First-principles data

With optB86b-vdW, we obtain for BiInS2 (bismuth indium sulfide) (P21/m) a ρ of 6.14 g/cm3, a decomposition energy (negative if stable) of 23 meV atom⁻¹ and a D(EF) of 0.15 per eV per atom. With Boltzmann equation in PET-MAD, on a structure that the potential relaxed and DFT didn't, we obtain for ZnAg2GeSe4 (I-4) (temperature: 300) an orientationally averaged κph at T = 300 K from the BTE with MLIP force constants of 0.59 W/m-K, a lattice thermal conductivity along the most conductive direction at 300 K from the Boltzmann transport equation with a machine-learned potential of 0.63 W/m-K, a min. principal κL (300 K, BTE, MLIP) of 0.52 W/m-K, a κL anisotropy (max/min) at 300 K from the phonon BTE with an ML potential of 1.20, a κL,avg (300 K, isotopically pure, BTE, MLIP) of 0.60 W/m-K and an average phonon linewidth-to-frequency ratio at 300 K from the Boltzmann transport equation with a machine-learned interatomic potential of 6.01 %. With DFT-HSE06, we obtain for InTaF6 (indium tantalum fluoride) (R-3) a calculated bandgap energy of 4.5 eV. With r²SCAN+rVV10, we obtain for the (3-1-27) surface of Na6LiSc14As7S14 (R3) an E_surf of 0.7 J/m^2.